When a sheet of HfS2 (strained +2.25% along both in-plane axes) is calculated with SevenNet-0 (machine-learned potential) (remark: without LO-TO splitting), the highest phonon wavenumber at q = 0 (without LO–TO splitting) is 313 1/cm.
We ran PBE on Cd5S3Te2 (R3m) (remark: without LO-TO splitting) and found that its highest phonon wavenumber at q = 0 (without LO–TO splitting) is 271 1/cm.